Simulation summary

Task: estimate the r²SCAN result for La$_2$Mg$_6$Zn$_3$ (P$\bar{6}$2m, No. 189).
Answer: enthalpy of formation -0.1 eV atom⁻¹

Task: estimate the r²SCAN+rVV10 result for Rb$_2$Ni$_2$PtSe$_4$ (Fmmm, No. 69).
Answer: enthalpy of formation -0.8 eV atom⁻¹

Q: What does r²SCAN give for Ba2Pd3As5 (Ibam)?
A: The enthalpy of formation is -0.7 eV atom⁻¹.

Q: What does r²SCAN give for BaHg$_2$F$_8$ (I422, No. 97)?
A: The enthalpy of formation is -2.1 eV atom⁻¹.

Task: estimate the r²SCAN+rVV10 result for Hg$_2$InBr (Cmcm, No. 63).
Answer: enthalpy of formation -0.3 eV atom⁻¹

Q: What does r²SCAN give for Y$_3$MgAl (Cmcm, No. 63)?
A: The enthalpy of formation is -0.2 eV atom⁻¹.

Q: What does r²SCAN give for TiMnRu$_2$ (P4/mmm, No. 123)?
A: The enthalpy of formation is -0.4 eV atom⁻¹.

Q: What does r²SCAN give for ZrZn$_{22}$ (Fd$\bar{3}$m, No. 227)?
A: The enthalpy of formation is -0.1 eV atom⁻¹.

Task: estimate the r²SCAN+U result for Tl$_2$CuUBr$_8$ (P2/m, No. 10).
Answer: enthalpy of formation -1.1 eV atom⁻¹

Q: What does r²SCAN+U give for SrGd$_2$Co$_2$O$_7$ (P2$_1$, No. 4)?
A: The enthalpy of formation is -2.6 eV atom⁻¹.

Task: estimate the r²SCAN result for V$_3$MoRu$_2$ (P4/mmm, No. 123).
Answer: enthalpy of formation -0.3 eV atom⁻¹

Task: estimate the r²SCAN result for K$_2$CrWN$_4$ (P1, No. 1).
Answer: enthalpy of formation -0.6 eV atom⁻¹

Task: estimate the r²SCAN+rVV10 result for La3AuTe2 (C2/m).
Answer: enthalpy of formation -1.5 eV atom⁻¹

Task: estimate the r²SCAN result for AlPaVO$_6$ (P312, No. 149).
Answer: enthalpy of formation -3.3 eV atom⁻¹

Task: estimate the r²SCAN result for NaV$_3$O$_6$(SO$_4$)$_2$ (R32, No. 155).
Answer: enthalpy of formation -2.0 eV atom⁻¹

Task: estimate the r²SCAN+rVV10 result for C$_5$H$_3$Cl$_2$NS$_5$ (P$\bar{1}$, No. 2).
Answer: enthalpy of formation 0.0 eV atom⁻¹

Q: What does r²SCAN give for KTbP$_4$O$_{12}$ (P2$_1$, No. 4)?
A: The enthalpy of formation is -2.7 eV atom⁻¹.

Task: estimate the r²SCAN result for ScZnGa$_2$ (P4/mmm, No. 123).
Answer: enthalpy of formation -0.5 eV atom⁻¹

Task: estimate the r²SCAN+U result for RbMnW$_2$O$_8$ (C2/m, No. 12).
Answer: enthalpy of formation -2.2 eV atom⁻¹

Task: estimate the r²SCAN result for chi-Fe$_5$C$_2$.
Answer: enthalpy of formation 0.2 eV atom⁻¹

Q: What does r²SCAN give for Ca$_3$Zn$_8$ (Immm, No. 71)?
A: The enthalpy of formation is -0.3 eV atom⁻¹.

Q: What does r²SCAN give for MgMnVS$_4$ (Imm2, No. 44)?
A: The enthalpy of formation is -1.2 eV atom⁻¹.

Task: estimate the r²SCAN+rVV10 result for Cs$_2$LiTaSe$_4$ (Fddd, No. 70).
Answer: enthalpy of formation -1.4 eV atom⁻¹

Q: What does r²SCAN give for Zn$_2$Ga$_2$Al$_3$ (P$\bar{1}$, No. 2)?
A: The enthalpy of formation is 0.1 eV atom⁻¹.